Simulation summary

initially clean GaAs(110) after adsorption of 22.2 F atoms per nm² (cell area 1.35 nm²) was studied in r2SCAN+rVV10 (remark: a rebuilt layer, which a real surface needn't reach; from a provisional projection), where its average Ga-As back-bond ICOHP before surface modification (bonds that stay intact, surface Ga that receives 5 added F) equals -5.25 eV and its final-state average ICOHP of the unbroken back bonds to As of surface Ga atoms having 5 added F neighbors equals -4.37 eV.